Relaxed structures from a DFT study of Ni on Si's site at the 90° Shockley partial in Si (Fd-3m)

They can include metastable forms and reference structures, such as a clean host or a free molecule. Learned potentials proposed many of the starting structures, and made any amorphous part.

The defect in the dipole's cell (NiSi575, charge -1, net moment 1 μB), relaxed in r2SCAN:
576
Lattice="18.8433 -18.9121 -0.0004 21.0148 18.9121 -0.0003 0 0 15.3992" pbc="T T T"
Si 16.463 -12.985 0.034
Si 23.082 -12.992 0.043
Si 18.676 -12.199 0.033
Si 25.254 -12.156 0.038
Si 11.931 -9.848 0.024
Si 7.47 -6.659 0.045
Si 9.701 -5.789 0.042
Si 31.828 -2.932 0.042
Si 30.746 3.381 0.043
Si 30.727 5.794 0.031
Si 32.955 6.666 0.036
Si 26.258 9.04 0.006
Si 21.784 9.846 -0.001
Si 28.493 9.854 0.027
Si 15.165 12.165 0.008
Si 21.748 12.207 0.028
Si 17.34 12.994 0.017
Si 23.964 12.996 0.04
Si 21.005 -16.153 0.089
Si 16.565 -15.345 0.066
Si 9.69 -3.373 0.065
Si 5.061 -2.751 0.098
Si 37.99 -0.392 0.126
Si 35.759 0.411 0.146
Si 35.375 2.763 0.068
Si 8.645 2.897 0.127
Si 4.338 3.566 0.095
Si 17.245 15.345 0.057
Si 23.864 15.356 0.077
Si 19.421 16.156 0.068
Si 4.733 -0.394 0.249
Si 2.475 0.4 0.172
Si 31.48 -0.648 0.353
Si 9.085 0.618 0.53
Si 11.354 0.629 1.427
Si 29.362 -0.544 1.46
Si 15.745 -0.394 1.698
Si 13.146 -3.473 1.825
Si 19.91 -3.537 1.845
Si 26.464 -3.541 1.845
Si 28.68 -2.799 1.776
Si 15.446 -2.739 1.826
Si 22.153 -2.737 1.85
Si 18.011 0.393 1.771
Si 18.29 2.743 1.827
Si 11.773 2.911 1.786
Si 20.53 3.542 1.848
Si 13.987 3.601 1.807
Si 14.048 5.941 1.843
Si 15.298 -9.834 1.923
Si 21.95 -9.841 1.921
Si 28.517 -9.793 1.868
Si 17.528 -9.051 1.916
Si 24.147 -9.028 1.913
Si 30.72 -6.754 1.859
Si 17.562 -6.688 1.88
Si 24.175 -6.68 1.881
Si 32.915 -5.984 1.938
Si 13.082 -5.853 1.878
Si 19.796 -5.898 1.877
Si 26.381 -5.889 1.859
Si 22.562 -0.401 1.861
Si 24.916 0.346 1.92
Si 25.04 2.712 1.892
Si 27.335 3.43 1.896
Si 27.359 5.826 1.904
Si 20.633 5.903 1.876
Si 29.606 6.626 1.949
Si 16.256 6.705 1.868
Si 22.869 6.688 1.892
Si 9.684 6.802 1.862
Si 16.276 9.049 1.899
Si 29.611 9.03 1.95
Si 22.898 9.054 1.918
Si 11.894 9.835 1.864
Si 25.129 9.842 1.928
Si 18.474 9.852 1.911
Si 18.435 12.206 1.944
Si 17.693 -16.143 2.004
Si 19.89 -15.351 2.007
Si 13.104 -13.011 1.963
Si 19.787 -12.994 1.965
Si 15.326 -12.204 1.954
Si 21.984 -12.197 1.961
Si 10.814 -9.025 1.951
Si 10.825 -6.621 1.954
Si 6.314 -5.89 1.975
Si 32.856 -3.66 1.989
Si 6.24 -3.517 2.012
Si 34.993 -2.768 1.985
Si 8.461 -2.65 2.025
Si 31.988 2.655 1.98
Si 5.436 2.767 2.031
Si 34.194 3.531 1.982
Si 7.565 3.661 2.039
Si 7.506 5.993 1.969
Si 25.102 12.214 1.959
Si 20.633 13 1.957
Si 20.529 15.357 1.994
Si 22.726 16.15 2.009
Si 1.406 -0.401 2.093
Si 34.748 -0.407 2.086
Si 39.012 0.407 2.077
Si 32.524 0.329 2.177
Si 5.801 0.419 2.2
Si 8.081 -0.312 2.388
Si 12.374 -0.304 3.421
Ni 29.328 0.529 3.452
Si 14.669 0.407 3.598
Si 29.603 -3.683 3.737
Si 12.022 -2.646 3.742
Si 19.088 -0.403 3.698
Si 21.347 0.398 3.715
Si 14.997 2.752 3.723
Si 10.772 3.76 3.737
Si 18.63 -9.851 3.847
Si 25.223 -9.823 3.842
Si 20.843 -9.063 3.842
Si 14.171 -9.044 3.844
Si 27.419 -9.043 3.795
Si 14.197 -6.664 3.807
Si 20.869 -6.709 3.808
Si 27.417 -6.722 3.784
Si 29.621 -5.999 3.774
Si 16.45 -5.9 3.799
Si 23.079 -5.918 3.805
Si 23.165 -3.574 3.78
Si 16.55 -3.538 3.757
Si 18.811 -2.753 3.762
Si 25.375 -2.818 3.789
Si 28.467 2.574 3.826
Si 21.618 2.751 3.77
Si 17.221 3.538 3.753
Si 23.884 3.531 3.783
Si 17.323 5.895 3.787
Si 23.977 5.897 3.811
Si 10.777 6.065 3.775
Si 12.994 6.749 3.772
Si 19.54 6.695 3.803
Si 26.231 6.668 3.813
Si 26.255 9.05 3.847
Si 12.993 9.072 3.786
Si 19.568 9.054 3.832
Si 15.193 9.839 3.828
Si 21.785 9.845 3.845
Si 21.005 -16.154 3.941
Si 16.548 -15.354 3.922
Si 16.452 -12.995 3.887
Si 23.082 -12.993 3.893
Si 18.666 -12.209 3.884
Si 25.254 -12.157 3.888
Si 11.936 -9.843 3.873
Si 7.472 -6.66 3.894
Si 9.702 -5.79 3.892
Si 9.692 -3.373 3.914
Si 5.062 -2.751 3.949
Si 31.739 -2.83 3.874
Si 35.352 2.755 3.926
Si 30.757 3.391 3.884
Si 4.338 3.566 3.946
Si 30.742 5.803 3.872
Si 32.961 6.675 3.883
Si 28.494 9.852 3.875
Si 15.158 12.173 3.864
Si 21.749 12.206 3.877
Si 17.334 13.001 3.872
Si 23.965 12.995 3.889
Si 17.234 15.353 3.911
Si 23.866 15.355 3.928
Si 19.412 16.16 3.926
Si 25.871 -0.537 3.963
Si 31.241 -0.529 3.953
Si 37.942 -0.394 4.014
Si 2.477 0.4 4.026
Si 8.646 2.897 3.977
Si 4.734 -0.395 4.101
Si 35.685 0.398 4.052
Si 9.09 0.618 4.38
Si 28.128 -0.411 5.04
Si 11.36 0.629 5.276
Si 15.745 -0.395 5.549
Si 28.537 -2.746 5.578
Si 18.009 0.391 5.619
Si 11.776 2.911 5.635
Si 28.516 -9.795 5.716
Si 30.717 -6.768 5.691
Si 17.549 -6.698 5.731
Si 24.143 -6.715 5.736
Si 26.35 -5.966 5.722
Si 13.081 -5.856 5.728
Si 19.779 -5.91 5.728
Si 19.881 -3.551 5.698
Si 26.403 -3.644 5.702
Si 13.145 -3.474 5.675
Si 22.11 -2.752 5.699
Si 15.446 -2.741 5.676
Si 22.339 -0.398 5.667
Si 24.569 0.383 5.675
Si 18.287 2.741 5.676
Si 24.968 2.728 5.708
Si 20.525 3.542 5.694
Si 27.273 3.478 5.677
Si 13.99 3.599 5.656
Si 14.05 5.94 5.692
Si 20.632 5.903 5.724
Si 27.332 5.856 5.735
Si 16.258 6.703 5.716
Si 22.867 6.692 5.737
Si 9.684 6.801 5.711
Si 16.276 9.048 5.746
Si 11.894 9.825 5.707
Si 13.083 -13.026 5.815
Si 19.781 -13.001 5.815
Si 15.31 -12.217 5.806
Si 21.978 -12.208 5.812
Si 21.937 -9.856 5.772
Si 15.287 -9.845 5.774
Si 17.518 -9.062 5.767
Si 24.132 -9.053 5.766
Si 10.811 -9.03 5.8
Si 10.823 -6.624 5.805
Si 6.316 -5.89 5.824
Si 32.889 -5.945 5.773
Si 32.813 -3.603 5.807
Si 34.959 -2.754 5.83
Si 31.938 2.659 5.836
Si 34.165 3.512 5.843
Si 7.506 5.992 5.819
Si 29.597 6.615 5.789
Si 29.608 9.023 5.799
Si 22.897 9.056 5.767
Si 25.129 9.842 5.776
Si 18.474 9.852 5.76
Si 18.434 12.207 5.792
Si 25.103 12.213 5.808
Si 20.633 12.998 5.806
Si 20.527 15.355 5.843
Si 17.689 -16.147 5.854
Si 19.886 -15.356 5.857
Si 6.242 -3.517 5.861
Si 8.463 -2.65 5.875
Si 1.407 -0.404 5.945
Si 34.495 -0.421 5.933
Si 39.012 0.405 5.93
Si 5.438 2.767 5.881
Si 7.567 3.66 5.89
Si 22.725 16.148 5.859
Si 32.137 0.285 5.998
Si 5.805 0.419 6.049
Si 8.086 -0.312 6.238
Si 12.377 -0.304 7.272
Si 27.771 0.351 7.283
Si 29.588 -3.67 7.507
Si 14.671 0.406 7.451
Si 27.42 -6.742 7.64
Si 29.616 -5.993 7.584
Si 23.169 -3.55 7.629
Si 16.54 -3.543 7.612
Si 18.799 -2.757 7.62
Si 25.379 -2.76 7.607
Si 12.023 -2.646 7.592
Si 19.053 -0.403 7.57
Si 25.565 -0.4 7.61
Si 21.295 0.405 7.599
Si 28.335 2.657 7.616
Si 14.997 2.751 7.574
Si 21.601 2.754 7.624
Si 17.222 3.535 7.604
Si 23.865 3.54 7.63
Si 10.775 3.759 7.586
Si 17.324 5.892 7.636
Si 10.779 6.065 7.624
Si 12.996 6.748 7.621
Si 12.994 9.071 7.632
Si 16.447 -12.998 7.736
Si 23.081 -12.996 7.743
Si 18.663 -12.211 7.734
Si 25.254 -12.162 7.739
Si 11.921 -9.859 7.724
Si 18.629 -9.851 7.697
Si 25.223 -9.829 7.694
Si 14.16 -9.055 7.695
Si 20.842 -9.06 7.692
Si 27.422 -9.058 7.651
Si 7.472 -6.661 7.743
Si 14.189 -6.673 7.658
Si 20.867 -6.703 7.659
Si 16.442 -5.907 7.651
Si 23.077 -5.903 7.655
Si 9.702 -5.79 7.741
Si 30.695 3.357 7.736
Si 30.702 5.778 7.731
Si 23.97 5.904 7.662
Si 19.54 6.693 7.652
Si 26.224 6.675 7.664
Si 32.936 6.651 7.735
Si 19.569 9.053 7.68
Si 26.251 9.054 7.699
Si 15.19 9.848 7.667
Si 21.785 9.844 7.695
Si 28.492 9.851 7.724
Si 15.149 12.188 7.693
Si 21.75 12.205 7.725
Si 17.328 13.006 7.715
Si 23.966 12.994 7.738
Si 21.005 -16.156 7.789
Si 16.544 -15.359 7.77
Si 9.693 -3.373 7.764
Si 31.737 -2.865 7.758
Si 5.064 -2.752 7.797
Si 37.891 -0.399 7.829
Si 35.603 0.385 7.848
Si 35.345 2.751 7.771
Si 8.649 2.896 7.827
Si 4.338 3.564 7.796
Si 17.221 15.36 7.751
Si 23.868 15.354 7.775
Si 19.402 16.159 7.767
Si 4.739 -0.396 7.949
Si 2.483 0.399 7.872
Si 31.244 -0.587 8.083
Si 9.095 0.618 8.23
Si 28.984 -0.607 9.022
Si 11.365 0.629 9.128
Si 15.736 -0.395 9.411
Si 30.714 -6.753 9.523
Si 26.413 -3.591 9.525
Si 13.143 -3.475 9.528
Si 28.621 -2.886 9.455
Si 15.442 -2.742 9.531
Si 22.346 -0.391 9.534
Si 17.995 0.393 9.492
Si 24.576 0.413 9.544
Si 18.283 2.742 9.532
Si 11.778 2.912 9.487
Si 13.992 3.599 9.508
Si 14.051 5.94 9.542
Si 11.893 9.835 9.547
Si 15.287 -9.844 9.624
Si 21.942 -9.85 9.621
Si 28.519 -9.801 9.57
Si 17.518 -9.06 9.617
Si 24.137 -9.043 9.614
Si 17.549 -6.697 9.582
Si 24.155 -6.7 9.58
Si 32.902 -5.972 9.627
Si 13.079 -5.856 9.579
Si 19.78 -5.907 9.58
Si 26.359 -5.929 9.556
Si 19.883 -3.549 9.551
Si 22.114 -2.745 9.553
Si 24.951 2.753 9.565
Si 20.52 3.545 9.553
Si 27.253 3.495 9.553
Si 20.63 5.905 9.578
Si 27.326 5.87 9.593
Si 29.59 6.623 9.648
Si 16.259 6.703 9.562
Si 22.864 6.693 9.592
Si 9.687 6.796 9.563
Si 16.277 9.048 9.586
Si 22.896 9.057 9.619
Si 25.127 9.844 9.629
Si 18.475 9.85 9.607
Si 18.433 12.206 9.635
Si 17.689 -16.147 9.698
Si 19.887 -15.355 9.704
Si 13.084 -13.023 9.663
Si 19.782 -12.999 9.663
Si 15.311 -12.215 9.655
Si 21.98 -12.204 9.661
Si 10.809 -9.029 9.651
Si 10.822 -6.624 9.655
Si 6.316 -5.891 9.673
Si 32.833 -3.641 9.668
Si 6.243 -3.518 9.71
Si 34.968 -2.759 9.685
Si 8.464 -2.651 9.724
Si 38.991 0.401 9.747
Si 31.941 2.659 9.687
Si 5.44 2.766 9.73
Si 34.168 3.517 9.686
Si 7.567 3.659 9.739
Si 7.508 5.991 9.669
Si 29.605 9.028 9.651
Si 25.103 12.215 9.659
Si 20.633 12.997 9.652
Si 20.527 15.355 9.685
Si 22.725 16.147 9.702
Si 1.394 -0.405 9.775
Si 34.582 -0.414 9.824
Si 5.81 0.419 9.896
Si 32.288 0.31 9.958
Si 8.088 -0.313 10.086
Si 12.376 -0.304 11.129
Si 28.043 0.317 11.093
Si 14.672 0.408 11.314
Si 29.639 -3.731 11.404
Si 12.021 -2.646 11.444
Si 19.069 -0.401 11.432
Si 25.754 -0.397 11.374
Si 28.393 2.656 11.45
Si 14.998 2.753 11.429
Si 10.773 3.758 11.437
Si 18.636 -9.844 11.546
Si 25.224 -9.826 11.542
Si 14.165 -9.05 11.545
Si 20.85 -9.051 11.541
Si 27.419 -9.047 11.496
Si 14.193 -6.669 11.509
Si 20.881 -6.692 11.507
Si 27.42 -6.727 11.481
Si 29.635 -6.037 11.454
Si 16.446 -5.903 11.502
Si 23.095 -5.889 11.501
Si 16.545 -3.54 11.464
Si 23.199 -3.533 11.473
Si 18.806 -2.753 11.474
Si 25.422 -2.742 11.451
Si 21.318 0.406 11.468
Si 21.605 2.757 11.481
Si 17.223 3.537 11.461
Si 23.867 3.547 11.498
Si 17.324 5.895 11.489
Si 23.968 5.909 11.52
Si 10.779 6.063 11.477
Si 19.542 6.692 11.508
Si 26.222 6.679 11.524
Si 12.993 6.754 11.468
Si 12.991 9.078 11.478
Si 19.569 9.052 11.532
Si 15.196 9.83 11.514
Si 21.786 9.84 11.549
Si 15.164 12.161 11.541
Si 21.007 -16.155 11.635
Si 16.553 -15.351 11.616
Si 16.454 -12.991 11.584
Si 23.082 -12.994 11.591
Si 18.669 -12.204 11.582
Si 25.254 -12.159 11.587
Si 11.926 -9.852 11.574
Si 7.471 -6.658 11.595
Si 9.701 -5.789 11.592
Si 9.692 -3.373 11.615
Si 31.777 -2.893 11.62
Si 5.062 -2.752 11.645
Si 35.356 2.757 11.618
Si 30.727 3.378 11.591
Si 4.339 3.565 11.643
Si 30.715 5.793 11.582
Si 32.947 6.661 11.586
Si 26.251 9.058 11.553
Si 28.492 9.855 11.577
Si 21.75 12.203 11.575
Si 17.337 12.998 11.564
Si 23.965 12.992 11.588
Si 17.239 15.351 11.599
Si 23.866 15.353 11.623
Si 19.416 16.157 11.614
Si 37.945 -0.396 11.684
Si 2.479 0.399 11.706
Si 35.69 0.399 11.714
Si 8.647 2.897 11.677
Si 4.736 -0.396 11.789
Si 31.329 -0.612 11.976
Si 9.088 0.618 12.08
Si 29.083 -0.6 12.958
Si 11.355 0.629 12.978
Si 28.659 -2.88 13.318
Si 15.754 -0.394 13.269
Si 11.774 2.911 13.337
Si 28.516 -9.793 13.419
Si 30.728 -6.77 13.396
Si 17.56 -6.69 13.431
Si 24.167 -6.69 13.429
Si 13.081 -5.854 13.429
Si 19.793 -5.899 13.429
Si 26.372 -5.917 13.406
Si 26.444 -3.578 13.378
Si 13.146 -3.473 13.378
Si 19.906 -3.539 13.399
Si 15.446 -2.74 13.382
Si 22.146 -2.735 13.399
Si 22.455 -0.388 13.366
Si 18.023 0.392 13.357
Si 24.734 0.396 13.358
Si 18.292 2.743 13.387
Si 24.991 2.745 13.409
Si 20.533 3.539 13.416
Si 27.289 3.479 13.4
Si 13.987 3.605 13.358
Si 14.047 5.947 13.392
Si 20.635 5.9 13.435
Si 27.342 5.858 13.437
Si 16.257 6.705 13.415
Si 9.683 6.802 13.412
Si 16.276 9.048 13.443
Si 11.897 9.824 13.407
Si 17.699 -16.142 13.546
Si 13.095 -13.015 13.513
Si 19.788 -12.993 13.512
Si 15.321 -12.208 13.504
Si 21.985 -12.198 13.51
Si 15.295 -9.837 13.473
Si 21.948 -9.843 13.47
Si 17.526 -9.053 13.467
Si 10.812 -9.026 13.501
Si 24.143 -9.035 13.463
Si 10.824 -6.621 13.505
Si 32.922 -6.004 13.472
Si 6.313 -5.889 13.524
Si 32.88 -3.683 13.511
Si 34.998 -2.766 13.533
Si 31.969 2.66 13.54
Si 34.187 3.525 13.536
Si 7.506 5.992 13.519
Si 29.6 6.627 13.501
Si 22.871 6.684 13.456
Si 29.609 9.031 13.501
Si 22.898 9.051 13.476
Si 18.475 9.85 13.458
Si 25.129 9.839 13.486
Si 18.436 12.203 13.487
Si 25.101 12.212 13.512
Si 20.635 12.997 13.503
Si 20.531 15.353 13.537
Si 19.894 -15.349 13.552
Si 6.239 -3.517 13.56
Si 8.46 -2.65 13.574
Si 1.422 -0.402 13.625
Si 39.039 0.411 13.597
Si 5.436 2.767 13.58
Si 7.565 3.66 13.588
Si 22.728 16.148 13.553
Si 34.658 -0.412 13.663
Si 5.797 0.418 13.746
Si 32.394 0.318 13.797
Si 8.079 -0.313 13.936
Si 12.369 -0.304 14.973
Si 28.163 0.314 15.037
Si 14.661 0.41 15.153
Si 27.421 -9.039 15.347
Si 27.425 -6.717 15.336
Si 29.639 -6.021 15.314
Si 29.66 -3.71 15.276
Si 16.555 -3.536 15.311
Si 23.221 -3.524 15.324
Si 18.82 -2.75 15.32
Si 25.449 -2.732 15.306
Si 12.019 -2.646 15.293
Si 19.138 -0.403 15.284
Si 25.859 -0.396 15.26
Si 21.43 0.388 15.33
Si 21.639 2.744 15.336
Si 28.42 2.658 15.314
Si 14.994 2.755 15.275
Si 17.219 3.541 15.307
Si 10.771 3.76 15.286
Si 17.321 5.898 15.339
Si 10.777 6.066 15.325
Si 12.992 6.753 15.323
Si 12.992 9.077 15.339
Si 18.642 -9.839 15.396
Si 25.226 -9.822 15.392
Si 14.169 -9.046 15.394
Si 20.856 -9.045 15.391
Si 14.198 -6.665 15.357
Si 20.89 -6.686 15.357
Si 16.452 -5.899 15.35
Si 23.105 -5.881 15.351
Si 23.91 3.508 15.363
Si 23.988 5.88 15.377
Si 19.538 6.696 15.356
Si 26.241 6.652 15.382
Si 19.567 9.055 15.383
Si 15.196 9.834 15.373
